DFT results

Formula	Space group	Functional	Remark	r2SCAN+U BTE phonon thermal conductivity κ_ph in the direction of poorest heat conduction at 300 K [W/m-K]	κ_lat anisotropy ratio (max/min) at 300 K from BTE calculations using r2SCAN with a Hubbard U correction	Orientation-averaged phonon thermal conductivity at 300 K calculated with vdW-corrected r²SCAN+U [W/m-K]
trigonal Cl12 Mn1 V5	#164	Boltzmann equation in r2SCAN+U+rVV10	without scattering by spins	3.92	1.29	4.7